1. YCo4Sn6 intermetallic in I-42m, tetragonal, (001)-oriented surface, film 13.9 angstroms in thickness: OFR2 (remark: doubtful: it includes the strain energy of another functional's geometry) E_surf 1.09 J m⁻²
2. lead aluminum zirconium oxide PbAl2ZrO6 in P-3m1, trigonal, (10-10)-oriented surface, film 9.0 angstroms in thickness: r²SCAN E_surf 0.16 J m⁻²
3. tantalum ruthenium cobalt silicide Ta2RuCoSi2 in R-3m, rhombohedral, (11-20)-oriented surface, film 3.9 angstroms in thickness: HISS+SOC (remark: doubtful: it includes the strain energy of another functional's geometry) E_surf 2.12 J m⁻²
4. Cs2PoI6 in Fm-3m, (111) surface, 6.8 Å film: GAM E_surf 0.06 J m⁻²
5. rock-salt lead(II) telluride in Fm-3m, cubic, (110)-oriented surface, film 13.7 angstroms in thickness: SevenNet-l3i5 (machine-learned potential) E_surf 0.26 J m⁻²
6. Sr3Pd2As3 in Cmcm, (110) surface, 8.1 Å film: r²SCAN+rVV10 (remark: doubtful: it includes the strain energy of another functional's geometry) E_surf 1.13 J m⁻²
7. Hf4C3 in R-3m, (10-11) surface, 14.1 Å film: r²SCAN E_surf 3.41 J m⁻²
8. Rh2CoAl intermetallic in P3m1, trigonal, (11-20)-oriented surface, film 5.4 angstroms in thickness: HSE (remark: doubtful: it includes the strain energy of another functional's geometry) E_surf 1.86 J m⁻²
9. Ca3CrN3 in Cmcm, (001) surface, 7.5 Å film: LDA (remark: doubtful: it includes the strain energy of another functional's geometry) E_surf 1.13 J m⁻²
10. YPd2Sn2 intermetallic in P4/nmm, tetragonal, (100)-oriented surface, film 6.6 angstroms in thickness: r²SCAN+SOC (remark: doubtful: it includes the strain energy of another functional's geometry) E_surf 1.06 J m⁻²
11. SrNi4Ga2 intermetallic in I4/mcm, tetragonal, (101)-oriented surface, film 5.2 angstroms in thickness: HSE (remark: doubtful: it includes the strain energy of another functional's geometry) E_surf 1.16 J m⁻²
12. Y2SSe2 in Immm, (010) surface, 8.4 Å film: mBEEF (remark: doubtful: it includes the strain energy of another functional's geometry) E_surf 0.42 J m⁻²
13. molybdenum nickel boride MoNiB2 in P21/m, monoclinic, (010)-oriented surface, film 9.1 angstroms in thickness: HSE (remark: doubtful: it includes the strain energy of another functional's geometry) E_surf 3.35 J m⁻²
14. MgIrZn2 intermetallic in I-4m2, tetragonal, (100)-oriented surface, film 3.8 angstroms in thickness: GGA-PBEsol E_surf 1.15 J m⁻²
15. Sr2Zn3As2O2 in I4/mmm, tetragonal, (100)-oriented surface, film 8.1 angstroms in thickness: vdW-DF3-opt2 (remark: doubtful: it includes the strain energy of another functional's geometry) E_surf 0.99 J m⁻²
16. scandium palladium oxide Sc3PdO in I4/mcm, tetragonal, (100)-oriented surface, film 6.0 angstroms in thickness: r²SCAN E_surf 1.44 J m⁻²